DFT-PBEsol run on CaAuAs (space group P63/mmc, #194), La-for-Ca substitution, doped with 12.5% lanthanum (remark: doubtful) finished: net spin moment of the cell = 0.172 μB, largest spin moment on one atom = 0.021 μB
DFT-PBEsol run on Ga2SeS, neutral Ga vacancy (next to 1 Ga and 3 Se) in a sheet, 36-atom cell (remark: doubtful) finished: net spin moment of the cell = 0.494 μB, largest spin moment on one atom = 0.020 μB
DFT-PBEsol run on Ba2SrP2O8 (space group R-3m, #166), neutral missing Ba atom, calculated in a cell of 26 atoms finished: net spin moment of the cell = 2.002 μB, largest spin moment on one atom = 0.257 μB
r²SCAN+D3(BJ) run on ZrTiO4 (space group Pmma), neutral Ti vacancy, 48-atom cell finished: net spin moment of the cell = 4 μB, largest spin moment on one atom = 0.825 μB
DFT-r2SCAN run on 2H-SiC (space group P63mc, #186), N-for-C substitution, substitution level 1/24 (remark: doubtful) finished: net spin moment of the cell = 0.397 μB, largest spin moment on one atom = 0.004 μB
DFT-PBE run on Rb2NaFeF6 (space group Fm-3m, #225), Ba-for-Rb substitution, substitution level 1/8 finished: net spin moment of the cell = 19 μB, largest spin moment on one atom = 4.051 μB
DFT-PBE run on Li2GaAlO4 (space group C2/m, #12), Zn-for-Ga substitution, substitution level 1/4 finished: net spin moment of the cell = 1 μB, largest spin moment on one atom = 0.133 μB
DFT-PBEsol run on B1 KCl, neutral missing K atom, calculated in a cell of 32 atoms (remark: doubtful) finished: net spin moment of the cell = 0.932 μB
DFT-PBE run on ScGa3Al2N6 (space group P3m1, #156), Sn-for-Al substitution (site 2 of 2), doped with 25% tin (remark: doubtful: the moment doesn't fit the electron count, so bands are partly filled on this k-mesh) finished: net spin moment of the cell = 0.625 μB, largest spin moment on one atom = 0.128 μB
DFT-r2SCAN run on HfNF (space group F-43m), Y substituting for Hf, 1 in 16 finished: net spin moment of the cell = 1 μB, largest spin moment on one atom = 0.112 μB
PW91 run on CdSnMoO6 (space group P312, #149), neutral Li interstitial, calculated in a cell of 27 atoms (remark: doubtful) finished: net spin moment of the cell = 0.333 μB, largest spin moment on one atom = 0.090 μB
DFT-r2SCAN run on InGa2Al3N6 (space group Cm, #8), C-for-N substitution (next to 1 Al, 1 Ga and 2 In), substitution level 1/18 (remark: doubtful: two programs disagree under PBEsol) finished: net spin moment of the cell = 0.998 μB
DFT-PBEsol run on In3P2Sb (space group P3m1, #156), Si-for-Sb substitution, substitution level 1/4 (remark: doubtful: the moment doesn't fit the electron count, so bands are partly filled on this k-mesh) finished: net spin moment of the cell = 0.642 μB, largest spin moment on one atom = 0.058 μB
DFT-PBEsol run on BaTiO3 (space group Amm2), K substituting for Ba, 1 in 6 (remark: doubtful) finished: net spin moment of the cell = 0.322 μB, largest spin moment on one atom = 0.027 μB
DFT-PBE run on Na3Li3Cl4I2 (space group P2/m, #10), neutral missing Cl atom (site 1 of 2), calculated in a cell of 24 atoms finished: net spin moment of the cell = 0.957 μB, largest spin moment on one atom = 0.313 μB
LAK run on tetragonal LaNbO4, Sn-for-Nb substitution, substitution level 1/4 finished: net spin moment of the cell = 1 μB, largest spin moment on one atom = 0.119 μB